Computed values

[MACE-MPA-0 (machine-learned potential)] Hf6AlInP2 (Amm2): bulk elastic modulus = 110 GPa
[DFT-LDA] CoPt2Cu, (110) film, about 8 Å thick, with Al for the outermost Co: electron work function = 5.25 eV
[hybrid DFT (HSE06)] MgZn2P2, (11-20) surface slab, ≈8-Å-thick layer, indices in the ordered crystal's lattice basis: VBM depth below vacuum = 4.98 eV
[hybrid DFT (HSE06)] trigonal Y3ZnAl2(10-10) surface (#164), 4.4-Å-thick slab: electron work function = 3.26 eV
[r2SCAN+SOC] orthorhombic ScZnSn (#62), neutral tin vacancy (V_Sn), 24 atoms/cell: average DOS within approximately ±0.4 eV of the Fermi level = 0.515 states/eV per atom
[MS2] monoclinic ordered Sn0.5Si2.5N4 (#6): conduction-band effective mass = 0.52 m_0
[BLYP] NiZnAs (F-43m), neutral As-on-Ni antisite, 24-atom cell: average DOS within approximately ±0.4 eV of the Fermi level = 0.359 states/eV per atom
[hybrid DFT (HSE06)] rhombohedral Y2Ni2Se(11-20) surface (#166), 7.8-Å-thick slab: average DOS within approximately ±0.2 eV of the Fermi level = 0.372 states/eV per atom, spin polarisation near the Fermi level = 20.36 %, maximum local spin moment = 0.747 μB
[hybrid DFT (HSE06)] monoclinic BaCaSnSb2 (#5) (remark: doubtful: it includes the strain energy of another functional's geometry): excess enthalpy over a mechanical mixture of Immm Ba2SnSb2 and Immm Ca2SnSb2 = 35.34 meV atom⁻¹
[DFT (PBEsol)] monoclinic KEuSiS4 (#11), neutral sulfur vacancy (V_S) (site 1 of 3), 28-atom simulation cell, with respect to the elemental phases: defect formation energy = 1.51 eV
[DFT (r2SCAN)] rhombohedral La2PtSe (#166): average DOS within approximately ±0.4 eV of the Fermi level = 0.701 states/eV per atom
[DFT (PBEsol)] SrCaAg (C2/m), (001) surface, 7.2 Å film: electron work function = 2.75 eV